First-principles data

loss of one O atom from adsorbed RuOF4 to the Ru(0001) surface, leaving RuF4* and O*, at a silicon precoverage of 11.8 atoms per nm², periodic surface cell of 1.02 square nanometres | r²SCAN+rVV10//rev-vdW-DF2 (remark: the same calculation in rev-vdW-DF2 missed its lab check on clean surfaces' barriers; the layer has a lower arrangement that the search missed; the surface itself rearranges; no saddle was found on the path; further bonds break past the saddle) | apparent barrier along the proposed path, referenced to the gas-phase reactant: -8.27 eV | change in peak energy of the proposed reaction pathway from the clean surface, both referenced to the gas phase: -2.89 eV